Simulation summary

compound	symmetry	method	formation energy from the elements [eV per atom]
LuInO3	C2/m	MACE-MPA-0 (machine-learned potential)	-2.7